LaOTeS₂ (space group P4/nmm, no. 129)
functional: r²SCAN
imaginary part of the interband dielectric function at 3 eV: 2.2
imaginary part of the interband dielectric function at 5 eV: 2.8

Cu₇Ca₃Ge₄ (space group Imm2, no. 44)
functional: r²SCAN
imaginary part of the interband dielectric function at 0.5 eV: 41
imaginary part of the interband dielectric function at 0.75 eV: 31
imaginary part of the interband dielectric function at 1 eV: 23
imaginary part of the interband dielectric function at 1.25 eV: 26
imaginary part of the interband dielectric function at 1.5 eV: 31
imaginary part of the interband dielectric function at 2 eV: 19

Au₂RhSc (space group P4/mmm, no. 123)
functional: r²SCAN
imaginary part of the interband dielectric function at 0.5 eV: 3.3
imaginary part of the interband dielectric function at 0.75 eV: 5.1
imaginary part of the interband dielectric function at 1 eV: 14
imaginary part of the interband dielectric function at 1.25 eV: 30
imaginary part of the interband dielectric function at 1.5 eV: 50
imaginary part of the interband dielectric function at 2 eV: 38

Zn₃Ag₉Ca₂ (space group C222, no. 21)
functional: r²SCAN
imaginary part of the interband dielectric function at 3 eV: 4.4
imaginary part of the interband dielectric function at 5 eV: 4.3